First-principles data

Formula; Case; Method; Remark; Phosphorus partial atomic charge (IAO scheme, ground state) [e]
pseudomorphic GaP/Si(001); "P atom (bonded to 1 Si at 2.30 Å and 3 Ga at 2.36 to 2.41 Å; 1.3 Å into the GaP from the interface) in a stack"; HSE06; one small model of the interface; -0.11